Q: What does vdW-DF3-opt2 give for InY2Te4 (space group P-3m1) (no spin)?
A: The computed VBM–CBM gap is 0.00 eV.

Task: estimate the r2SCAN+rVV10 result for Cs2CaGeCl6 (space group Fm-3m).
Answer: net spin moment 0.00 μB/atom

Task: estimate the r2SCAN+rVV10 result for BPH4 (space group Pmn2_1).
Answer: rigidity modulus 11 GPa and tensile modulus 28 GPa

Q: What does Boltzmann equation in r2SCAN give for Ce2O2Se (space group P-3m1) (temperature: 300) (remark: without scattering by spins)?
A: The Tr(κ_L)/3 (r2SCAN, T = 300 K) is 7.3 W m⁻¹ K⁻¹, the lattice thermal conductivity along the least conductive direction at 300 K (BTE, r2SCAN) is 7.04 W m⁻¹ K⁻¹ and the ratio of maximum to minimum directional lattice thermal conductivity at 300 K from the Boltzmann transport equation with the r2SCAN functional is 1.07.

Task: estimate the AMSET without the carriers' screening of phonons (r2SCAN's bands fitted to HSE06's, with spin-orbit coupling) result for Sc2Se3 (space group Fddd) (temperature: 900, bands: hse06, carriers: electrons, doping: 19).
Answer: μ_e (AMSET, 900 K) 12 cm2/V·s, AMSET-calculated n-type mobility at 900 K along the axis with the second-highest mobility 12 cm2/V·s, fraction of electron scattering due to polar phonons in the pure crystal at 900 K 98 %, 1/τ_POP (electrons, pure crystal, 900 K) 296.4 per ps, AMSET-calculated mobility at 900 K for an electron concentration of 10¹⁹ cm⁻³ 11 cm2/V·s and σ (AMSET, n_e = 10¹⁹ cm⁻³, T = 900 K) 18 S/cm

Q: What does r2SCAN meta-GGA give for a (112) slab of Th3As4 (space group P4/nmm)?
A: The WF is 3.21 eV.

Q: What does HSE06 hybrid DFT give for Zn3H2Br4 (space group Fdd2)?
A: The computed minimum direct band gap is 4.98 eV, the computed SOC-corrected band gap is 4.85 eV, the mass per unit volume is 3.56 g/cm³ and the decomposition energy ΔE_d (compound minus competing phases) is 45 meV per atom.

Task: estimate the r2SCAN meta-GGA result for a (101) slab of Cd3YBaLiSb4 (space group P2_1/m).
Answer: VBM depth below vacuum 3.87 eV